First-principles data

DFT-r2SCAN gives Re_{Mn} in tetragonal VMnAl2 (space group P4/mmm) (substitution level 1/8) (remark: doubtful: it includes the strain energy of another functional's geometry) a substitution energy of 0.25 eV.
v2-sregTM gives a (0001)-oriented rhombohedral trinickel diselenide surface (4.7 Å thick layer) a density of states within about 0.2 eV of the Fermi level of 1.394 states/eV per atom.
PBEsol+D3(BJ) predicts that Zn_{Mg} in rhombohedral Li2CaMgCl6 (space group R3) (substitution level 1/4) (remark: doubtful: it includes the strain energy of another functional's geometry) has a substitution energy of 2.58 eV.
SevenNet-0 (machine-learned potential) gives a neutral Hf interstitial in Li2CaHfF8 (space group I-4) (24-atom cell, from the pure elements) a formation energy of 6.16 eV.
optB86b-vdW predicts that Se_{Te} in tetragonal PdTeI (space group P4_2/mmc) (substitution level 1/8) (remark: doubtful: it includes the strain energy of another functional's geometry) has a substitution energy of 0.14 eV.
DFT-PBEsol gives cubic Ag4TaNb3O12 (space group Im-3m) a bulk modulus of 212 GPa.
DFT (LDA) gives a (1 0 0)-oriented orthorhombic SrO3 surface (space group Aea2) (11.7 Å thick layer) an electron affinity of 2.06 eV.
DFT-r2SCAN gives Vac_{Ir}[0] (12-fold site) in tetragonal Y2Ir5P2 (space group P4/mmm) (36-atom simulation cell) a mean outward shift of the defect site's first shell of neighbours of -0.577 Å and a largest shift of a host atom of 0.709 Å.
DFT-r2SCAN predicts that the (0 0 1) surface plane of cubic SnO2 (stannic oxide) (space group Fd-3m) (6.7 Å thick layer) has a mean distance to the nearest neighbour of 2.064 Å, a distance between the film's outermost nuclei of 4.872 Å and a shortest distance between two atoms of 2.012 Å.
DFT-r2SCAN gives a (1 0 0)-oriented orthorhombic Sc2Si3 surface (space group Fdd2) (6.7 Å thick layer) a work function of 3.60 eV.
DFT-PBEsol gives tetragonal Hf5Mn4Ga (space group P4/mmm) an elastic constant C13 of 112.3 GPa, an elastic constant C33 of 239.3 GPa, an elastic constant C44 of 53.28 GPa, a largest spin moment on one atom of 0.892 μB, a Poisson's ratio (Hill average) of 0.324 and a longitudinal speed of sound in a polycrystal of 4.429 km/s.
DFT-HSE06 predicts that Zr2Ge (space group I4/mmm) has a density of states within about 0.2 eV of the Fermi level of 0.499 states/eV per atom.
DFT-PBEsol predicts that Vac_{Sc}[0] in cubic MgScNi4 (space group F-43m) (24-atom supercell, referenced to the pure elements) has a formation energy of 3.70 eV.
DFT-PBEsol gives orthorhombic VNi5 (space group Cmmm) a volume of 10.6 Å³/atom.
HSE06+D3(BJ) predicts that a 2D sheet of trigonal Fe2Te (space group P-3m1) (1L) has a magnetic moment of 1.98 μB/atom.
r2SCAN+rVV10 gives W_{Te}[0] (site 2 of 2) in trigonal W2SSeTe2 (space group P3m1) (24-atom simulation cell) a mean outward shift of the defect site's first shell of neighbours of -0.169 Å and a largest shift of a host atom of 0.175 Å.
DFT-HSE06 gives Vac_{Ga}[0] in hexagonal ScPtGa (space group P-6m2) (36-atom supercell, referenced to the pure elements) (remark: doubtful: it includes the strain energy of another functional's geometry) a formation energy of 1.97 eV.
DFT-PBEsol predicts that a (0 1 0)-oriented orthorhombic IrGaGe2 surface (space group Cmcm) (12.8 Å thick layer) has a calculated band gap of 0.00 eV.
PET-OMAD-S (machine-learned potential) predicts that monoclinic La2AgSi2 (space group C2/m) has a volume of 23.1 Å³/atom.
SevenNet-0 (machine-learned potential) gives tetragonal Pt4Ni3Sn (space group I4/mmm) (remark: without LO-TO splitting) a highest zone-center phonon of 186 cm-1.
vdW-DF-cx predicts that Li_{Hg} (site 4 of 4) in monoclinic Cd3Hg4STe6 (space group Cm) (25% Li-doped) has a calculated gap between filled and empty levels of 0.000 eV.
DFT-PBEsol predicts that P substituting for Se (site 1 of 2) in YCu2BiO2Se2 (space group P4mm) (1 in 8) (remark: doubtful) has a net spin moment of the cell of 0.332 μB and a largest spin moment on one atom of 0.057 μB.
DFT-PBEsol gives a neutral Fe-on-Sn antisite in ZrRuFeSn (space group F-43m) (32-atom cell) (remark: doubtful: the moment doesn't fit the electron count, so bands are partly filled on this k-mesh) a density of states within about 0.4 eV of the Fermi level of 0.651 states/eV per atom, a spin polarisation near the Fermi level of -1.95 %, a net spin moment of the cell of 4.543 μB and a largest spin moment on one atom of 3.123 μB.
DFT-r2SCAN gives Hg substituting for In (11-fold site) in ScAuIn5 (space group P4/mmm) (1 in 20) (remark: doubtful) a substitution energy of -0.09 eV.